Simulation summary

amorphous In-Ga-Zn oxide (In:Ga:Zn = 5:1:3), Zn atom (bonded to 4 O; to 5 O without the defect; 2.36 Å from the defect) at an O vacancy holding one H (charge +1; as H on metal; the missing O was bonded to 2 In and 2 Zn; nearest metals In at 1.9 Å, Zn at 2.0 Å, Zn at 2.4 Å, In at 2.6 Å and Ga at 3.5 Å) by DFT-r2SCAN (remark: not checked against measurements; a learned potential made the glass; without the cell's charged background, about 0.2 eV higher per unit of positive charge; with the core hole its sign may differ) → Zn 1s binding energy shift without final-state effects, relative to the Zn average in the defect-free film -0.06 eV, defect-induced initial-state shift in the Zn 1s binding energy of the same atom 0.06 eV
WSi2 (I4/mmm), Cl migration by the interstitial mechanism, in the fastest direction, within the (001) plane by r2SCAN+rVV10 + harmonic transition-state theory on rescaled r2SCAN geometries and vibrations (remark: not checked against measurements; most of the impurity would be trapped at vacancies, so a measured diffusivity would be lower) → log₁₀[D(100 °C)/(m² s⁻¹)] -27.5, log₁₀[D(400 °C)/(m² s⁻¹)] -18.1, log₁₀[D(800 °C)/(m² s⁻¹)] -13.7, activation energy for diffusion from the Arrhenius slope at 400 °C 1.57 eV, log10 D0 (D0 in m²/s, T = 400 °C) -6.4
amorphous oxide with a metal composition of In:Ga:Zn = 2:3:1, O atom (bonded to 2 In and 2 Ga; 2.79 Å from the defect) at an O vacancy (charge 0; the missing O was bonded to 1 In and 2 Ga; nearest metals In at 1.6 Å, Ga at 1.8 Å, Ga at 2.1 Å, In at 2.9 Å and In at 3.6 Å) by LAK on r2SCAN geometries (remark: such values missed their lab check; a learned potential made the glass) → nuclear quadrupole coupling constant C_Q of ¹⁷O -3.41 MHz
hafnium zirconate (HfZrO4) (Pc, no. 7), W-La pair (WHf–LaZr), polar orthorhombic phase, Hf and Zr in alternate (001) planes, charge 0, spin 1/2, about C1 symmetry, nucleus: Zr with 7 O at 2.03 to 2.26 Å, 3.48 Å from the atom with the most spin by r2SCAN on HSE06 geometries (remark: not checked against measurements) → e²qQ/h (⁹¹Zr) 15.8 MHz
P on C's site with added H near the SiO2/4H-SiC(11-20) interface, 2.1 Å into the 4H-SiC from interface 1 by DFT-r2SCAN (remark: one site in one model; includes a wider rearrangement of the stack; the same calculation in HSE06 missed its lab check) → +2/0 trap level above the valence band edge of 4H-SiC 0.63 eV
Cl/Si0.5Ge0.5(100)-(2×1) with two Cl per dimer, one on each atom, surface Si atom (bonded to Cl, Si and 2 Ge, and to N of the adsorbate; 1.9 Å below the adsorbate-free surface's top heavy atom) beside intact adsorbed aniline, at a coverage of 0.82/nm² by r2SCAN on r2SCAN+rVV10 geometries (remark: one random arrangement of the alloy) → ground-state partial charge on Si from Bader analysis 1.17 e, Si Bader charge (core-hole state, incl. hole charge) 0.18 e
surface-hydroxylated m-ZrO2(001) (7.5 OH_br/nm²), C atom (in C2H3O2; bonded to 3 H and C) of reacted acetic acid (split into C2H3O2 (on Zr) and H (on O)), at a coverage of 0.93/nm² by r2SCAN on r2SCAN+rVV10 geometries (remark: other products may be lower) → ground-state partial charge on C from Bader analysis -0.04 e, C Bader charge (core-hole state, incl. hole charge) -1.10 e, number of electrons gained by the adsorbate on core-hole formation from Bader analysis, which overestimates the charge transfer 0.12
amorphous oxide with a metal composition of In:Ga:Zn = 1:2:1, O atom (bonded to 2 In and 1 Ga; 3.37 Å from the defect) at an O vacancy with one H 3.9 Å away (charge -1; as H on metal; the missing O was bonded to 2 Ga and 1 Zn; the metals nearest to the vacant site are Ga at 1.3 Å, Ga at 2.1 Å, In at 2.1 Å, Ga at 3.3 Å and Ga at 3.4 Å) by DFT-r2SCAN (remark: not checked against measurements; a learned potential made the glass; metals trap two of the electrons, and in HSE06 such forms are almost never as stable as charge +1; without the cell's charged background, about 0.2 eV higher per unit of positive charge; with the core hole its sign may differ) → O 1s binding energy shift without final-state effects, relative to the O average in the defect-free film -0.76 eV, defect-induced initial-state shift in the O 1s binding energy of the same atom -0.01 eV
individual Pt atom on the (0001) surface of Zn by DFT-PBEsol (remark: the same calculation in r2SCAN+rVV10 missed its lab check on metal adatoms; the adatom is metastable, as it's lower once it enters or rearranges the surface) → adatom adsorption energy E_ads (gas-phase atom as zero, negative if bound) -5.029 eV
Al2SbAs (P-4m2, no. 115), Pb on the Al site (PbAl), ordered alloy by DD-RSH-CAM (remark: spin-orbit coupling matters here, and is left out; a charge may not be stable; this method missed its lab check) → (0/-) defect level above the top of the valence band 1.39 eV, (0/-) defect level below the bottom of the conduction band 0.03 eV
GaAs (F-43m) with Hf on 6.25% of the Ga sites (1.4×10²¹ cm⁻³), periodic array of neutral dopants, at the undoped r2SCAN lattice, no spin-orbit coupling by TASK on r2SCAN geometries (remark: not checked against measurements) → L-valley energy relative to the conduction band minimum in the undoped host 0.340 eV, doping-induced shift of the L valley relative to the conduction band edge -0.099 eV
SiH3SiH2 adsorbed on Ru(10-15) precovered with 1.8 acac per nm², 1.69 nm² cell, acac: acetylacetonate by rev-vdW-DF2 (remark: this method missed its lab check on clean surfaces; an adsorbate has partly split; an adsorbed state may be short-lived) → formation energy relative to SiH4(g) and H2(g) -4.36 eV
T-phase (P42/nmc) Hf0.5Zr0.5O2 (101) film with 6 layers of metal ions and vacuum on both sides, indexed on a 3.6 × 3.6 × 5.2 Å cell, Hf and Zr in alternate planes, bare, doped with 1 Ce for Hf per 45 Å² cell, dopants in the second cation layer by one-shot HSE06 on r2SCAN+rVV10 orbitals and geometries (remark: the same calculation in r2SCAN+rVV10 missed its lab check) → E(Ce at site) − E(Ce at mid-film), negative if favorable 0.008 eV per Ce
4H-carborundum, vanadium on the Si site complexed with Al on the Si site, 4H polytype, charge 0, on the Si site with 4 C at 1.89 to 1.90 Å and the Si site with 4 C at 1.88 to 1.89 Å, atom: V with 4 C at 1.88 to 1.94 Å, part of the defect by PBEsol ΔSCF on r2SCAN geometries (remark: such values missed their lab check, which had only other elements; less sure, as charge may have moved towards the hole) → core-level V 2p binding-energy shift relative to vanadium (V, not a vacancy) on Si's site at charge +1 -0.47 eV
gaseous WOCl2, name: dichlorooxotungsten by binary-encounter-Bethe (BEB) theory on G0W0 levels//ωB97X-D3(BJ) (remark: not checked against measurements; a ground state's spin is unsure) → total electron-impact ionization cross section Q_ion(10 eV) 0.0806 Å², total electron-impact ionization cross section Q_ion(12 eV) 0.350 Å², total electron-impact ionization cross section Q_ion(15 eV) 1.77 Å², total electron-impact ionization cross section Q_ion(20 eV) 4.94 Å², total electron-impact ionization cross section Q_ion(30 eV) 9.00 Å², total electron-impact ionization cross section Q_ion(50 eV) 12.2 Å²
c-elemental silicon, S at a substitutional site (SSi), charge +1, spin 1/2, about Td symmetry, nucleus: Si with 4 Si at 2.35 to 2.36 Å, 4.5 Å from the atom with the most spin, mean of 6 alike by DFT-HSE06 → Voronoi atomic spin population ρ 0.000 electrons